First-principles data

r²SCAN run on CoZr2P (space group P21/m) finished: crystal density = 6.77 g/cm³, E_hull (compound itself excluded from the hull) = 12 meV atom⁻¹, cohesive energy (E_coh) = 5.83 eV atom⁻¹, DOS at EF = 0.67 per eV per atom